First-principles data

## fluorinated (0001)-oriented alpha-phase Al2O3, fluorine areal density 10.2×10¹⁴ cm⁻², reaction Al* + 3 F* + 2 Hacnac(g) → Al vacancy + AlF(acnac)2(g) + 2 HF(g) (acnac = 4-iminopent-2-en-2-olate) at a top Al atom (originally bonded to 3 F and 3 O), for a reconstructed variant of the surface, lateral cell area 1.37 nm²
RPBE//r2SCAN+rVV10 results
remark: r2SCAN+rVV10 missed its lab check on which materials etch; the surface has many rebuilt forms, and lower ones may exist
net reaction energy per atom removed: 2.48 eV

## Si0.5Ge0.5(100) with Si–OH and Ge–H on every dimer, alternating sides along the dimer row, F atom (bonded to Si of the surface; F-surface Si 1.65 Å) of reacted SF6 (split into F4S (with no bond to the surface) and 2 × F (on Si)), surface coverage 0.82 nm⁻²
r2SCAN ΔSCF on r2SCAN+rVV10 geometries results
remark: its lab check passed, but had no case like this; one random arrangement of the alloy; other products may be lower
binding energy E_b of the fluorine 1s level with respect to the vacuum level of the surface without adsorbates (calibrated to one measured line): 690.19 eV

## Si:Zn (Fd-3m, [Zn] = 7.7×10²⁰ cm⁻³, 1.56% of Si sites), neutral dopants in a periodic supercell, undoped r2SCAN lattice parameters
r²SCAN results
remark: not checked against measurements
theoretical bandgap shift caused solely by the dopants' lattice strain: 0.002 eV

## fluorinated wurtzite ZnO(10-10) with 11.9 F per nm², N atom (bonded to 2 C and Si, and to Zn of the surface) of intact adsorbed SiMe2(NMe2)2, surface coverage 0.75 nm⁻²
PBEsol ΔSCF on r2SCAN+rVV10 geometries results
remark: not checked against measurements; the surface is metastable, as it has a lower form; a bond of the surface opens
N 1s binding energy shift relative to N bonded to 2 C and one Si in gas-phase SiMe2(NMe2)2: 1.84 eV

## carbon (C) (Fd-3m), O–Mg defect pair (O(C)–Mg(C)), charge state 0, S = 1, approximately Cs symmetry
DD-PBE0 on HSE06 geometries results
remark: the ground state is unsure
combined contribution of all carbon atoms to the net spin magnetisation: 1.83 electrons
combined contribution of all magnesium atoms to the net spin magnetisation: 0.07 electrons
combined contribution of all oxygen atoms to the net spin magnetisation: 0.10 electrons

## amorphous In-Ga-Zn-O (In:Ga:Zn = 2:1:3), O atom (bonded to 2 In and 2 Zn; 3.81 Å from the defect) at interstitial H (charge -1; as a hydroxyl; nearest metals Zn at 2.4 Å, Ga at 2.4 Å, In at 2.6 Å, In at 2.8 Å and Zn at 3.0 Å)
LAK on r2SCAN geometries results
remark: such values missed their lab check; a learned potential made the glass; metals trap two of the electrons, and in HSE06 such forms are almost never as stable as charge +1
C_Q(¹⁷O): -1.89 MHz

## slab of Ge(110) whose top-layer atoms are each capped with one H, etch step (*Ge)GeF3 → *GeF + GeF2(g) (GeF2 leaving; once the site has reacted with 2 HF), periodic slab with a lateral area of 1.36 nm²
r2SCAN+rVV10 results
remark: may include the relief of strain in an etched pit
zero-point correction to the reaction energy to the separated products: -0.06 eV

## the aqueous cleavage of the Si-N bond of Si(NHSiH3)2(NH2)-NHSiH3 (a cluster model of silicon nitride) by water (helped by H3PO4), 3 further explicit waters, etchant at 1 mol/L, associative path
r2SCAN-D4/SMD//B3LYP-D4 results
remark: this method missed its lab check; the change with temperature is unreliable; another of the molecules may react from a side branch more easily; ωB97M-V's Si-N barriers are far below those from measured etch rates
base-10 logarithm of the per-bond Eyring rate in s⁻¹ at 80 °C and an etchant concentration of 1 mol L⁻¹: 6.4